DFT results

[r2SCAN] Sn₂AgCa (space group No. 129) (remark: without LO-TO splitting): top zone-centre optical mode = 194 cm-1
[MACE-MPA-0 (machine-learned potential)] HgPb₅Se₃Te₃ (space group No. 156) (remark: without LO-TO splitting): top zone-centre optical mode = 151 cm-1
[PBEsol] InFe₂Y₂ (space group No. 65) (remark: without LO-TO splitting): top zone-centre optical mode = 348 cm-1
[MACE-MPA-0 (machine-learned potential)] Hf2TaPdSi4 (space group Pmm2) (remark: without LO-TO splitting): top zone-centre optical mode = 377 cm-1